Calculated properties

tetragonal W2RuCu in P4/mmm, no. 123
functional: DFT (r2SCAN)
electronic DOS in a window of about ±0.2 eV centered on the Fermi energy: 0.537 states/eV per atom
mean Fermi speed: 5.089 10⁵ m/s
Hill shear modulus: 109.6 GPa
aggregate Young's modulus Y (VRH): 291.4 GPa
elastic modulus C11: 360.4 GPa
elastic modulus C12: 286.4 GPa

LaCuPb in P63mc, on the lattice of DyCuPb
functional: OFR2
electronic DOS in a window of about ±0.2 eV centered on the Fermi energy: 0.164 states/eV per atom

tetragonal Ir5Ag in P4/mmm, no. 123
functional: MACE-MPA-0 (machine-learned potential)
remark: without LO-TO splitting
highest Γ-point phonon frequency: 165 cm^-1

tetragonal Co3Mn2Pd2Ni in P-4m2, no. 115
functional: DFT (r2SCAN)
electronic DOS in a window of about ±0.2 eV centered on the Fermi energy: 0.604 states/eV per atom
spin polarisation of the electronic states near the Fermi level: -52.97 %
largest atomic spin magnetic moment: 3.860 μB

3R-tungsten(IV) sulfide
functional: MN15
calculated band-gap energy: 3.11 eV
experiment: optical gap 2.07 eV (3R)

LaCuSb2O7Cl in P4/mmm, at 6 GPa
functional: MS0
remark: doubtful: the run may have ended in a false, metastable or unconverged electronic or spin state
electronic DOS in a window of about ±0.4 eV centered on the Fermi energy: 0.206 states/eV per atom
largest atomic spin magnetic moment: 0.000 μB

orthorhombic Fr2As3 in Fmmm, no. 69
functional: hybrid DFT (HSE06)
calculated direct gap Eg,dir: 0.896 eV

orthorhombic-I hafnium(IV) oxide in Pbca, no. 61, [001], [010] shear strain component = +1.5%
functional: DFT (PBEsol)
directional harmonic mean hole mass ⟨1/mh*⟩⁻¹: 2.111 m0
ΔE vs. the undeformed cell: 1.046 meV atom⁻¹
shear stress τ: 2.048 GPa

C3H9Br2ISe in C2/c
functional: BEEF-vdW
remark: doubtful
electron effective mass m*: 3.81 m0

Cs4AuI2Cl in P-1
functional: PET-MAD-S 1.6 (machine-learned potential)
lowest Γ-point phonon frequency excluding acoustic modes (imaginary reported as negative): 17.80 cm^-1

tetragonal Fe4Ir in I4/m, no. 87, biaxial ε∥ = +2.4%, (100) plane
functional: PBEsol+DMFT
calculated band-gap energy: 0.00 eV

CsCaP in P4/nmm
functional: mBEEF
E_form: -0.93 eV atom⁻¹

tetragonal TiTa5Al2 in P-4m2, no. 115
functional: hybrid DFT (HSE06)
calculated band-gap energy: 0.00 eV

trigonal Pb3Ag2Zn2P4 in P-3m1, no. 164
functional: PET-OMat-S (machine-learned potential)
atomic volume: 22.3 A^3/atom

orthorhombic PtCuPS2 in Cmc21, no. 36
functional: r2SCAN-L
atomic volume: 16.8 A^3/atom

YSc2In2N5 in R3m
functional: HSEsol
calculated band-gap energy: 2.20 eV